Calculated properties

Crystal  Theory  Remark  Interfacial distance [Å]
Zr(0001) coating on CaF2(111)  r2SCAN+rVV10  -  2.45
TiAl(101) on AlN(11−20) (wurtzite structure)  r2SCAN+rVV10  -  2.16
Co(0001) coating on HfGeO4(001)  r2SCAN+rVV10  -  1.37
Ir(111) coating on N-terminated Ta2N(0001)  r2SCAN+rVV10  -  1.64
Au(001) coating on LiNbO3(11−20)  r2SCAN+rVV10  -  2.14
Sb(0001) coating on Pt-terminated PtCoO2(0001)  r2SCAN+rVV10  -  2.08
Pt(111) coating on LaPO4(001)  r2SCAN+rVV10  -  2.00
Mo(110) coating on BaF2(110)  r2SCAN+rVV10  -  2.33
CuPd(110) on Ga2O3(01−12) (corundum structure)  r2SCAN+rVV10  -  1.96
Ir(111) coating on Al2SiO5(101)  r2SCAN+rVV10  -  1.92
Al(111) coating on AlF3(11−20)  r2SCAN+rVV10  -  2.71
Ir(001) coating on HfSi2(111)  r2SCAN+rVV10  -  1.22
Ni(001) coating on diamond-type C(001)  r2SCAN+rVV10  -  1.68
Al(001) coating on zinc blende-type SiC(110)  r2SCAN+rVV10  -  1.98
Pd(111) coating on ZnTiO3(0001)  r2SCAN+rVV10  -  1.99
Sn(100) coating on TiC(110)  r2SCAN+rVV10  -  1.97
Ni(111) on CaF2(111) (fluorite structure)  r2SCAN+rVV10  -  2.24
Bi(0001) coating on rutile-type TiO2(100)  r2SCAN+rVV10  -  2.84
W(110) coating on baddeleyite-type HfO2(111)  r2SCAN+rVV10  -  1.61
Cu(111) coating on La2SiO5(100)  r2SCAN+rVV10  -  2.21
Li(110) coating on ZrO2-terminated BaZrO3(001)  r2SCAN+rVV10  -  1.38
Au(001) on SnO2(100) (rutile structure)  r2SCAN+rVV10  -  2.06
Rh(111) coating on LaGaO3(120)  r2SCAN+rVV10  -  1.87
Nb(110) on C-ended WC(0001) (tungsten carbide structure)  r2SCAN+rVV10  -  1.45
Co(0001) coating on MoO3(100)  r2SCAN+rVV10  -  1.55
Zn(0001) on KMgF3(110) (cubic perovskite structure)  r2SCAN+rVV10  -  2.48
TiN(001) coating on NaF(001)  r2SCAN+rVV10  -  2.37
TiN(001) coating on K-terminated KMgF3(001)  r2SCAN+rVV10  the interface didn't stay intact  2.26
Pb(001) coating on CaMoO4(112)  r2SCAN+rVV10  -  1.93
Fe(110) coating on rutile-type GeO2(100)  r2SCAN+rVV10  the interface didn't stay intact  1.00
Sr(001) coating on La2SiO5(−101)  r2SCAN+rVV10  -  2.20
Rh(111) on Hf-ended HfB2(0001) (aluminium diboride structure)  r2SCAN+rVV10  -  2.25